[r2SCAN+D3(BJ)] CH3Cl3Sn (Pnma), at 4 GPa: m_e* = 0.70 m_0
[r²SCAN] SrMgS2 (Pmmn): m_e* = 0.48 m_0